DFT results

Within r2SCAN+rVV10, TiNbMoSb2Te5 (Cm) is found to have a crystal density of 7.96 g/cc. Hg₉Al₂Ge₄F₂₄ (No. 2) was studied in r2SCAN+D4, where its atomic volume equals 14.9 Å3/atom. Within r2SCAN+U, GdTiMoO₆ (No. 26) is found to have an atomic volume of 11.8 Å3/atom. Within r²SCAN, MgPo (F-43m) (temperature: 300) is found to have a highest principal lattice thermal conductivity (LTC) at 300 K from an r2SCAN phonon BTE calculation of 10.25 W/m·K, an isotopically pure average lattice thermal conductivity at 300 K (r2SCAN, BTE) of 10.27 W/m·K, a proportion of heat-carrying phonon scattering due to four-phonon interactions in an r2SCAN BTE calculation at 300 K of 22.3 %, a κ-weighted median phonon MFP (r2SCAN, BTE, 300 K) of 419.7 nm, an a-axis lattice thermal conductivity at 300 K (r2SCAN, phonon BTE) of 10.25 W/m·K and a b-axis lattice thermal conductivity at 300 K from the Boltzmann transport equation with r2SCAN of 10.25 W/m·K.